| Compound | Case | Method | Remark | Segregation energy from its most stable site in bulk Cu (negative if bound) (most stable site) [eV] |
|---|---|---|---|---|
| S at the Σ3 (111)[1-10] symmetric tilt grain boundary (coherent twin) in fcc Cu | 1.51 solute atoms per nm² | RPBE | the same calculation in r2SCAN missed its lab check; the solute's site lies off the boundary plane | -0.01 |